Simulation summary

Q: What does DFT-HSE06 give for Cu$_{La}$ in hexagonal lanthanum(III) oxide (charge +1, spin 1/2, about C1 symmetry, nucleus: Cu with 4 O at 1.84 to 1.88 Å and 2 La at 3.21 Å, part of the defect, 3.65 Å from the atom with the most spin) (remark: transition-metal guests' couplings missed their lab check; a lower, rearranged state exists)?
A: The principal ⁶³Cu hyperfine value (smallest in size) is 0.89 MHz, the principal ⁶³Cu hyperfine value (middle in size) is -1.86 MHz, the principal ⁶³Cu hyperfine value (largest in size) is -2.21 MHz and the core-polarization part of the isotropic ⁶³Cu hyperfine coupling is 0.16 MHz.